First-principles data

We ran r2SCAN+rVV10 on Ba2AlSb2 (Ibam) and found that its size of the Al NMR quadrupolar coupling C_Q is 0.258 MHz, its maximum aluminum nuclear quadrupole resonance (NQR) frequency is 0.068 MHz, its EFG tensor eigenvalue V_zz for Sb is -15.5 ×10²¹ V/m², its asymmetry parameter η of the Sb EFG tensor is 0.29, its size of the Sb NMR quadrupolar coupling C_Q is 203 MHz and its maximum antimony nuclear quadrupole resonance (NQR) frequency is 60.0 MHz.

We ran r2SCAN+U on Rb3U3Ge2O13 (P-62c) and found that its size of the Ge NMR quadrupolar coupling C_Q is 27.8 MHz and its maximum germanium nuclear quadrupole resonance (NQR) frequency is 4.63 MHz.

When SrNiGe2Si (I4mm) is calculated with DFT (r2SCAN), the size of the Ni NMR quadrupolar coupling C_Q is 7.80 MHz, the maximum nickel nuclear quadrupole resonance (NQR) frequency is 3.90 MHz, the EFG tensor eigenvalue V_zz for Ge is 11.9 ×10²¹ V/m², the asymmetry parameter η of the Ge EFG tensor is 0.31, the size of the Ge NMR quadrupolar coupling C_Q is 56.5 MHz and the maximum germanium nuclear quadrupole resonance (NQR) frequency is 9.35 MHz.

When Sc5Mg2Ir2Pd (P4/mbm) is calculated with DFT (r2SCAN), the size of the Pd NMR quadrupolar coupling C_Q is 40.0 MHz and the maximum palladium nuclear quadrupole resonance (NQR) frequency is 12.0 MHz.

When CrSb(PO4)2 (P21/m) is calculated with r2SCAN+U, the size of the Sb NMR quadrupolar coupling C_Q is 358 MHz and the maximum antimony nuclear quadrupole resonance (NQR) frequency is 106 MHz.

When AcGeMoO6 (P312) is calculated with r2SCAN+U, the size of the O NMR quadrupolar coupling C_Q is 2.30 MHz and the maximum oxygen nuclear quadrupole resonance (NQR) frequency is 0.621 MHz.

When ScMgZn6 (Amm2) is calculated with DFT (r2SCAN), the size of the Mg NMR quadrupolar coupling C_Q is 3.57 MHz and the maximum magnesium nuclear quadrupole resonance (NQR) frequency is 1.02 MHz.

When Na2ZnGe2Se6 (I4/mcm) is calculated with r2SCAN+rVV10, the size of the Zn NMR quadrupolar coupling C_Q is 3.44 MHz, the maximum zinc nuclear quadrupole resonance (NQR) frequency is 1.03 MHz, the EFG tensor eigenvalue V_zz for Ge is 4.29 ×10²¹ V/m², the asymmetry parameter η of the Ge EFG tensor is 0.65, the size of the Ge NMR quadrupolar coupling C_Q is 20.3 MHz and the maximum germanium nuclear quadrupole resonance (NQR) frequency is 3.27 MHz.

We ran DFT (r2SCAN) on La2ZrAu3Al4 (P-4m2) and found that its size of the Zr NMR quadrupolar coupling C_Q is 6.54 MHz and its maximum zirconium nuclear quadrupole resonance (NQR) frequency is 1.96 MHz.

We ran DFT (r2SCAN) on HfVCu2Ge4 (P4mm) and found that its size of the V NMR quadrupolar coupling C_Q is 3.09 MHz, its maximum vanadium nuclear quadrupole resonance (NQR) frequency is 0.661 MHz, its EFG tensor eigenvalue V_zz for Cu is 1.75 ×10²¹ V/m², its asymmetry parameter η of the Cu EFG tensor is 0.11, its size of the Cu NMR quadrupolar coupling C_Q is 9.31 MHz and its maximum copper nuclear quadrupole resonance (NQR) frequency is 4.66 MHz.

We ran DFT (r2SCAN) on Cr3N2 (R-3c) and found that its size of the N NMR quadrupolar coupling C_Q is 0.286 MHz and its maximum nitrogen nuclear quadrupole resonance (NQR) frequency is 0.224 MHz.

When Y3Sb2As (P-3m1) is calculated with r2SCAN+rVV10, the size of the As NMR quadrupolar coupling C_Q is 8.96 MHz and the maximum arsenic nuclear quadrupole resonance (NQR) frequency is 4.48 MHz.